{"compound": "full-Heusler InCrCo2", "method": "r2SCAN meta-GGA", "plasma frequency ωp [eV]": 2.81, "√⟨v_F²⟩ [×10⁵ m/s]": 2.12, "electrical resistivity times electron MFP [×10⁻¹⁶ Ω m²]": 15.9}
{"compound": "hexagonal Zn3Mg2La", "space_group": "P6/mmm", "method": "r2SCAN meta-GGA", "minimum Mg–Zn interatomic distance [Å]": 2.75, "minimum La–Mg interatomic distance [Å]": 3.26}
{"compound": "CsGeB3O7", "space_group": "Pna21", "method": "r2SCAN meta-GGA", "energy above the convex hull [meV/atom]": 0.0, "atomization energy per atom [eV atom⁻¹]": 5.99, "theoretical density [g cm⁻³]": 3.51}
{"compound": "trigonal ZrHgTeO6", "space_group": "P-31c", "method": "r2SCAN meta-GGA", "principal EFG component Vzz at the O site [×10²¹ V/m²]": 10.2, "EFG asymmetry parameter η at the O site": 0.51, "unsigned quadrupole coupling constant (QCC) of O [MHz]": 6.34, "highest NQR transition frequency for O [MHz]": 1.82}
{"compound": "triclinic C14H10BrMnN2O3S", "space_group": "P-1", "method": "r²SCAN+rVV10", "minimum H–C interatomic distance [Å]": 1.08, "minimum C–O interatomic distance [Å]": 1.15, "minimum N–C interatomic distance [Å]": 1.34, "C–C nearest-neighbor distance [Å]": 1.38, "minimum C–S interatomic distance [Å]": 1.73, "minimum Mn–C interatomic distance [Å]": 1.77}
{"compound": "orthorhombic Ir3CeSi2", "space_group": "Imma", "method": "r2SCAN meta-GGA", "mean atoms-in-molecules (AIM) basin volume for Ce [Å3]": 18.8, "mean atoms-in-molecules (AIM) basin volume for Ir [Å3]": 20.1, "mean atoms-in-molecules (AIM) basin volume for Si [Å3]": 9.5}
{"compound": "rhombohedral K2EuC2O6", "space_group": "R-3m", "method": "r²SCAN shifted to the HSE06 gap", "zero-frequency electronic refractive index": 1.62, "electronic contribution to the dielectric constant": 2.64, "n(589 nm)": 1.66, "Δn (long-wavelength limit)": 0.139, "optical anisotropy Δn (589 nm)": 0.157, "direct absorption edge (α = 1 μm⁻¹) [eV]": 2.92}
{"compound": "NaCuTe", "space_group": "P4/nmm", "method": "r²SCAN shifted to the HSE06 gap", "calculated energy difference ΔE (absorption onset minus band gap) [eV]": 0.07, "direct absorption edge (α = 10 μm⁻¹) [eV]": 2.58, "direct-transition absorption coefficient α(589 nm) [per μm]": 2.5, "theoretical maximum power conversion efficiency of a 0.5 μm thick solar cell from direct absorption [%]": 25.5}